At the RPBE on r2SCAN geometries level, a recoiling P atom in InP (F-43m) (bonded to 4 In, 144-atom cell at 0 K, kicked along [-0.2 -1 -0.57], 29° from pointing at a bonded neighbour, on a line that passes 1.2 Å from the In atom 2.2 Å ahead, one trajectory after a recoil of 14.3 eV) (remark: not checked against measurements) shows a max. PE over trajectory frames (perfect lattice taken as zero) of 11.33 eV.